Calculated properties

Co2PdGe (cobalt palladium germanide) (Fm-3m, No. 225) by PBE → enthalpy of formation 0.03 eV/atom
Hf8C3N3 (Cm), Cm order with 67% unlike pairs by r2SCAN → enthalpy of formation -1.37 eV/atom